DFT results

NbN [P63mc] was studied in revTPSS, where its density of states within about 0.2 eV of the Fermi level equals 0.281 states/eV per atom and its mean Fermi velocity equals 3.195 10⁵ m/s. L10 TiGa (on the lattice of TiAl) was studied in LDA, where its density of states within about 0.2 eV of the Fermi level equals 0.728 states/eV per atom, its mean Fermi velocity equals 4.142 10⁵ m/s and its largest spin moment on one atom equals 0.000 μB.